Calculated properties

compound	symmetry	method	result
hexagonal C2 S1 Sb1 Y4	No. 187	DFT-r2SCAN	avg. Bader vol. (Y) 14.9 Å3; avg. Bader vol. (C) 21.0 Å3; avg. Bader vol. (Sb) 36.9 Å3; avg. Bader vol. (S) 26.9 Å3
rhombohedral ordered K0.5Na0.5F	No. 166	DFT-r2SCAN	avg. Bader vol. (K) 18.1 Å3; avg. Bader vol. (Na) 8.4 Å3; avg. Bader vol. (F) 17.2 Å3
monoclinic F3 H2 K1	No. 15	DFT-r2SCAN	avg. Bader vol. (K) 19.0 Å3; avg. Bader vol. (H) 0.9 Å3; avg. Bader vol. (F) 17.1 Å3
monoclinic S12 Sn5 Ti3	No. 6	r2SCAN+rVV10	avg. Bader vol. (Ti) 9.0 Å3; avg. Bader vol. (Sn) 21.2 Å3; avg. Bader vol. (S) 25.7 Å3
cubic Ru1 Ta2 V1	No. 225	DFT-r2SCAN	avg. Bader vol. (Ta) 15.4 Å3; avg. Bader vol. (V) 11.9 Å3; avg. Bader vol. (Ru) 19.8 Å3
orthorhombic Au1 Br3 K4	No. 65	r2SCAN+rVV10	avg. Bader vol. (K) 21.9 Å3; avg. Bader vol. (Au) 50.9 Å3; avg. Bader vol. (Br) 47.7 Å3
Ti4Ni2O	Fd-3m	DFT-r2SCAN	avg. Bader vol. (Ti) 11.0 Å3; avg. Bader vol. (Ni) 17.9 Å3; avg. Bader vol. (O) 9.8 Å3
tetragonal Al2 La1 Mg2	No. 139	DFT-r2SCAN	avg. Bader vol. (La) 26.2 Å3; avg. Bader vol. (Mg) 8.5 Å3; avg. Bader vol. (Al) 39.0 Å3
Ir2Ta9S6	P-62m	DFT-r2SCAN	avg. Bader vol. (Ir) 21.7 Å3; avg. Bader vol. (Ta) 14.4 Å3; avg. Bader vol. (S) 22.5 Å3
tetragonal Sc1 Sr8	No. 139	DFT-r2SCAN	avg. Bader vol. (Sc) 92.6 Å3; avg. Bader vol. (Sr) 47.1 Å3
monoclinic Bi4 Ge1 S7	No. 8	r2SCAN+rVV10	avg. Bader vol. (Bi) 22.3 Å3; avg. Bader vol. (Ge) 16.8 Å3; avg. Bader vol. (S) 27.1 Å3
VMn4Ru	C2	DFT-r2SCAN	avg. Bader vol. (V) 11.7 Å3; avg. Bader vol. (Mn) 12.6 Å3; avg. Bader vol. (Ru) 19.6 Å3
cubic Ba1 Bi12 Pt4	No. 204	r2SCAN+rVV10	avg. Bader vol. (Ba) 28.5 Å3; avg. Bader vol. (Pt) 24.8 Å3; avg. Bader vol. (Bi) 30.4 Å3
Sc3Pd4Zn4	Immm	DFT-r2SCAN	avg. Bader vol. (Sc) 11.7 Å3; avg. Bader vol. (Pd) 23.3 Å3; avg. Bader vol. (Zn) 15.2 Å3
YNiB4	Cmmm	DFT-r2SCAN	avg. Bader vol. (Y) 12.4 Å3; avg. Bader vol. (Ni) 10.2 Å3; avg. Bader vol. (B) 8.8 Å3
tetragonal ordered Mg0.5Zn0.5Pd	No. 123	DFT-r2SCAN	avg. Bader vol. (Mg) 5.5 Å3; avg. Bader vol. (Pd) 21.1 Å3; avg. Bader vol. (Zn) 11.3 Å3
La4BiSb2	I-42d	r2SCAN+rVV10	avg. Bader vol. (La) 26.0 Å3; avg. Bader vol. (Bi) 43.2 Å3; avg. Bader vol. (Sb) 41.9 Å3
monoclinic Au1 Hf1 Sc1	No. 12	DFT-r2SCAN	avg. Bader vol. (Sc) 11.9 Å3; avg. Bader vol. (Hf) 21.5 Å3; avg. Bader vol. (Au) 28.5 Å3
monoclinic Ca2 O6 V1 Zr1	No. 12	r2SCAN+U	avg. Bader vol. (Ca) 11.9 Å3; avg. Bader vol. (Zr) 9.8 Å3; avg. Bader vol. (V) 6.7 Å3; avg. Bader vol. (O) 13.2 Å3
BiCu2GaSe4	I-42m	r2SCAN+rVV10	avg. Bader vol. (Bi) 28.9 Å3; avg. Bader vol. (Cu) 15.6 Å3; avg. Bader vol. (Ga) 15.0 Å3; avg. Bader vol. (Se) 29.7 Å3
orthorhombic In1 Na1 O3 Rb2	No. 67	DFT-r2SCAN	avg. Bader vol. (Rb) 26.3 Å3; avg. Bader vol. (Na) 9.4 Å3; avg. Bader vol. (In) 15.0 Å3; avg. Bader vol. (O) 19.5 Å3
orthorhombic Ga2 In1 Mg1	No. 59	DFT-r2SCAN	avg. Bader vol. (Mg) 6.8 Å3; avg. Bader vol. (In) 24.9 Å3; avg. Bader vol. (Ga) 25.0 Å3
orthorhombic As1 N2 Ti4	No. 63	DFT-r2SCAN	avg. Bader vol. (Ti) 9.9 Å3; avg. Bader vol. (As) 22.5 Å3; avg. Bader vol. (N) 12.0 Å3
orthorhombic Al9 Ni4 Y11	No. 65	DFT-r2SCAN	avg. Bader vol. (Y) 16.9 Å3; avg. Bader vol. (Ni) 21.9 Å3; avg. Bader vol. (Al) 27.1 Å3